Formula  Space group  Case  Functional  Remark  Result
yttrium palladium copper silicide (YPd4Cu2Si)  R-3m, rhombohedral  -1.5% biaxial strain in the (0001) plane  r²SCAN+D3(BJ)-ATM+SOC  -  average DOS within approximately ±0.2 eV of the Fermi level 0.433 states/eV per atom; E_strain 4.854 meV per atom; average in-plane stress (tensile positive) -3.470 GPa
gamma-MoNi3  -  -  optB88-vdW  -  average DOS within approximately ±0.2 eV of the Fermi level 0.812 states/eV per atom
UPt  Cmcm  +3.6% biaxial strain in the (001) plane, other dimensions held  DFT (PBEsol)  -  average DOS within approximately ±0.2 eV of the Fermi level 2.377 states/eV per atom; ⟨v_F⟩ 1.336 10⁵ m/s; spin polarisation near the Fermi level 44.89 %; E_strain 61.64 meV per atom; average in-plane stress (tensile positive) 11.88 GPa
intermetallic Y2Zn2In  P4/mbm, tetragonal  -  DFT-LDA  doubtful  average DOS within approximately ±0.2 eV of the Fermi level 0.904 states/eV per atom
intermetallic Hf8Zn  I4/mmm, tetragonal  -  DFT (PBEsol)  -  average DOS within approximately ±0.2 eV of the Fermi level 1.044 states/eV per atom
intermetallic TaNi4Al5  P4/mmm, tetragonal  +1.5% biaxial strain in the (001) plane  HSE06 hybrid DFT  -  average DOS within approximately ±0.2 eV of the Fermi level 0.236 states/eV per atom
intermetallic Y5Ga4  C2/m, monoclinic  -  MGGAC  -  average DOS within approximately ±0.2 eV of the Fermi level 0.581 states/eV per atom
V2CSb  P6_3/mmc, hexagonal  -  DFT (PBEsol)  -  average DOS within approximately ±0.2 eV of the Fermi level 1.022 states/eV per atom; G_H 59.14 GPa; Hill-averaged Young's modulus 158.4 GPa; elastic tensor component C11 249.8 GPa; elastic tensor component C12 135.7 GPa; elastic tensor component C13 112.5 GPa
intermetallic ScTaCo4Ga2  P-6m2, hexagonal  -  HSE06 hybrid DFT  -  average DOS within approximately ±0.2 eV of the Fermi level 0.517 states/eV per atom; spin polarisation near the Fermi level -24.52 %; max. atomic spin moment m_s 1.751 μB
intermetallic Pt7Ag  Fm-3m, cubic  -  r2SCAN meta-GGA  -  average DOS within approximately ±0.2 eV of the Fermi level 1.291 states/eV per atom
intermetallic MnFe4Al3  P4/mmm, tetragonal  +2% uniaxial strain along [001]  r2SCAN meta-GGA  doubtful: it relaxed to a cell whose proportions differ from the given one's by over 8%  average DOS within approximately ±0.2 eV of the Fermi level 0.723 states/eV per atom; spin polarisation near the Fermi level -48.75 %; max. atomic spin moment m_s 3.242 μB; μ_orb of the most magnetic element 0.012 μB; E_strain 12.84 meV per atom; axial stress under uniaxial loading (tensile positive) 6.255 GPa
NbC2  P6/mmm  on the lattice of NbB2  r2SCAN meta-GGA  -  average DOS within approximately ±0.2 eV of the Fermi level 0.494 states/eV per atom; ⟨v_F⟩ 7.837 10⁵ m/s
Ga5N2Sb3  R3m  -  AM05  -  average DOS within approximately ±0.2 eV of the Fermi level 0.169 states/eV per atom
cesium gallium indium iodide (Cs2GaInI6)  P4/mmm, tetragonal  on the lattice of Cs2LuInI6  DFT (PBEsol)  -  average DOS within approximately ±0.2 eV of the Fermi level 0.255 states/eV per atom
yttrium scandium oxide (Y2Sc2O)  P4/mmm, tetragonal  -  LAK  -  average DOS within approximately ±0.2 eV of the Fermi level 0.982 states/eV per atom
Ti2WAl2  C2/m  -2.4% biaxial strain in the (001) plane  r2SCAN meta-GGA  -  average DOS within approximately ±0.2 eV of the Fermi level 0.593 states/eV per atom; E_strain 18.36 meV per atom; average in-plane stress (tensile positive) -8.069 GPa
Y3Pd2In3  P-62m  -0.8% biaxial strain in the (0001) plane  HSEsol  -  average DOS within approximately ±0.2 eV of the Fermi level 0.486 states/eV per atom; E_strain 0.979 meV per atom; average in-plane stress (tensile positive) -1.117 GPa
intermetallic Nb9Cu  Cmmm, orthorhombic  -  AM05  -  average DOS within approximately ±0.2 eV of the Fermi level 1.159 states/eV per atom
titanium tantalum carbide (Ti2TaC)  P6_3/mmc, hexagonal  -  optB88-vdW  -  average DOS within approximately ±0.2 eV of the Fermi level 0.954 states/eV per atom
A15 Mo3Pt  Pm-3n  -2% biaxial strain in the (001) plane  DFT (PBEsol)  -  average DOS within approximately ±0.2 eV of the Fermi level 0.958 states/eV per atom; E_strain 23.40 meV per atom; average in-plane stress (tensile positive) -12.67 GPa
face-centered cubic Ir  -  +4.5% shear strain between [110] and [001]  HSE06 hybrid DFT  -  average DOS within approximately ±0.2 eV of the Fermi level 0.669 states/eV per atom; ⟨v_F⟩ 10.23 10⁵ m/s
CuGeO3  R3c  -  TM  -  average DOS within approximately ±0.2 eV of the Fermi level 0.422 states/eV per atom; spin polarisation near the Fermi level -99.99 %; max. atomic spin moment m_s 0.636 μB
InAl3N3Sb  Cm, monoclinic  -  WC  -  average DOS within approximately ±0.2 eV of the Fermi level 0.235 states/eV per atom
TaMoS2Se2  -  2D slab  r²SCAN+rVV10  -  average DOS within approximately ±0.2 eV of the Fermi level 0.450 states/eV per atom